Computed values

wurtzite gallium mononitride, complex formed by cadmium at the gallium position and manganese at the gallium position, charge +1, spin 1, about Cs symmetry, nucleus: N with 1 Mn at 1.74 Å, 2 Ga at 2.01 Å and 1 Cd at 2.28 Å, 1.74 Å from the atom with the most spin; DD-PBE0 on HSE06 geometries; isotropic part of the nitrogen-14 hyperfine tensor -2.94 MHz; dipolar hyperfine coupling T of ¹⁴N (A∥ = A_iso + 2T) -1.96 MHz; ¹⁴N quadrupole coupling constant e²qQ/h 1.01 MHz; Voronoi atomic spin population ρ -0.023 electrons
wurtzite aluminium nitride (P6_3mc, hexagonal), complex formed by germanium at the aluminum position and sulfur at the nitrogen position, charge -1, spin 1/2, about Cs symmetry, nucleus: N with 4 Al at 1.86 to 1.92 Å, 3.11 Å from the atom with the most spin, mean of 2 alike; HSE; isotropic part of the nitrogen-14 hyperfine tensor 8.44 MHz; dipolar hyperfine coupling T of ¹⁴N (A∥ = A_iso + 2T) 0.76 MHz; ¹⁴N quadrupole coupling constant e²qQ/h 0.26 MHz; η 0.85; Voronoi atomic spin population ρ 0.020 electrons; atomic s spin population ρ_s (PAW sphere) 0.003 electrons